γ′-Co₄N / r²SCAN / mean Bader basin volume V_Bader of Co: 10.8 Å^3 / mean Bader basin volume V_Bader of N: 7.5 Å^3
monoclinic Na₃YB₂O₆ (P2₁/c) / r²SCAN / mean Bader basin volume V_Bader of Na: 8.7 Å^3 / mean Bader basin volume V_Bader of Y: 12.0 Å^3 / mean Bader basin volume V_Bader of B: 1.7 Å^3 / mean Bader basin volume V_Bader of O: 17.2 Å^3
tetragonal Cu₂EuNaF₈ (I422) / r²SCAN+U / theoretical band gap: 0.97 eV
tetragonal GaZnSr₄ (P4/mmm) / r²SCAN+rVV10 / absorption cross section per particle volume (C_abs/V) for a small sphere immersed in water, 400 to 700 nm: 49 μm²/μm³ / absorption cross section per particle volume (C_abs/V) for a small sphere immersed in water, 700 to 1350 nm: 6.9 μm²/μm³
cubic Cu₆LuO₈I (Fm3̄m) / r²SCAN / atomic volume: 12.2 Å³ per atom
tetragonal K₃GeF₇ (P4/mbm) / r²SCAN / electron occupation of the 2p subshell per fluorine atom: 5.7 / DOS-weighted average of E − E_VBM over occupied F 2p states: -2.70 eV
Cd4ZnS5 (R3m) / r²SCAN / shear elastic modulus: 18.8 GPa / elastic modulus (E): 51.2 GPa / Poisson's ratio: 0.36 / theoretical density: 4.64 g/cm3 / inverse volume compressibility: 62.5 GPa / universal elastic anisotropy index: 1.2
NiPdGe2 (Pmc21) / r²SCAN / Pd quadrupolar coupling constant CQ (absolute value): 46.6 MHz / highest nuclear quadrupole resonance frequency of palladium: 12.9 MHz
cubic RuFeMnV (F4̄3m) / r²SCAN / electron occupation of the 3d subshell per vanadium atom: 3.9 / V 3d-band center vs. EF (occupied states): -2.21 eV / electron occupation of the 3d subshell per manganese atom: 5.6 / Mn 3d-band center vs. EF (occupied states): -2.73 eV / electron occupation of the 3d subshell per iron atom: 6.8 / Fe 3d-band center vs. EF (occupied states): -2.28 eV
Zn2V3O8 (P-1) / HSE / magnitude of the largest V magnetic moment within atomic spheres: 0.79 μ_B
orthorhombic CrFeO₂Br₂ (Pmm2) / r²SCAN+U+rVV10 / electron occupation of the 4p subshell per bromine atom: 5.4 / DOS-weighted average of E − E_VBM over occupied Br 4p states: -2.42 eV
Hf3TiV8 (Cm) / r²SCAN / relative change in magnetic moment per unit volumetric strain, (dM/M)/(dV/V): 6.83 / inverse volume compressibility: 114 GPa